Calculations on ordered Ta0.5Nb0.5Te2 in No. 160 with DFT-LDA yield an energy of formation of -0.39 eV/atom.

Calculations on CoNi2Cd in No. 123 with PET-OMat-S (machine-learned potential) yield a lowest optical phonon at the zone centre (negative if imaginary) of 99.91 cm⁻¹.

Calculations on MoZrTi2O8 in No. 89 with r²SCAN yield a volume of 10.2 Å³/atom.

Calculations on Pd2AuAgSn4 in No. 164 (uniaxial strain ε = +1.5% along [0001]) with vdW-DF3-opt2 yield a density of states within about 0.2 eV of the Fermi level of 0.366 states/eV per atom.

With HSE, we obtain for Ir3Fe in No. 63 (ε_biax = +2% in the (001) plane, all other strains zero) a net moment of 0.00 μB/atom.

With MACE-MPA-0 (machine-learned potential), we obtain for Mo3Co3Al2 in No. 155 an energy of formation of -0.09 eV/atom.

With GGA-PBEsol, we obtain for lanthanum orthotantalate (LaTaO4) in No. 61 ((001)-plane biaxial strain: -2.4%) a hole mass (harmonic mean over directions) of 0.986 m_e, an energy relative to the unstrained cell of 17.03 meV/atom and a mean in-plane stress, positive in tension of -8.361 GPa.

Calculations on Ag2CdSiSeTe3 in No. 8 (Cm-ordered, unlike-pair fraction 50%) with HSE yield a calculated band gap of 1.12 eV.

Calculations on MnFe2Al3 in No. 123 with GGA-PBEsol (remark: without LO-TO splitting) yield a top optical phonon of 355 cm-1.

With SCAN, we obtain for CaCrO2 in No. 123 (remark: not the ground state) a net moment of 0.85 μB/atom.

Calculations on NaLiZnS2 in No. 156 with BLYP+D3 yield a volume of 18.2 Å³/atom.

With MS2, we obtain for Pb2MgZnSe4 in Pm (remark: doubtful: it includes the strain energy of another functional's geometry) an energy of formation of -0.63 eV/atom.